Computed values

compound & case & method & remark & O 1s binding energy shift in the initial-state approximation, relative to the O mean in the pristine film [eV] & O 1s binding energy shift in the initial-state approximation, relative to the same atom without the defect [eV] \\
\hline
amorphous InGaZnO4 of low density (5.53 g/cm³) & O atom (bonded to 1 In, 2 Ga and 1 Zn; 3.67 Å from the defect) at an O vacancy (charge +2; the missing O was bonded to 1 Ga and 3 Zn; nearest metals Ga at 2.3 Å, Zn at 2.6 Å, Zn at 3.1 Å, Zn at 3.5 Å and Ga at 3.6 Å) & r2SCAN & not checked against measurements; a learned potential made the glass; without the cell's charged background, about 0.2 eV higher per unit of positive charge; with the core hole its sign may differ & -0.06 & -0.21 \\